formula, symmetry, functional, remark, alloy formation enthalpy from the Fm-3m parent compounds Ba2MgWO6 and Sr2MgWO6 [meV atom⁻¹]
BaSrMgWO6, F-43m, PET-MAD-S 1.6 (machine-learned potential), doubtful: the cell and its end members may not have kept one structure, 7.238